DFT results

ScCoCuSn (F-43m), Fe substituting for Cu, 1 in 8 by HSE → substitution energy E_sub 0.55 eV
ordered Mg0.25Cd0.25Hg0.5Te (R3m) by HSE12 → computed direct band gap 0.999 eV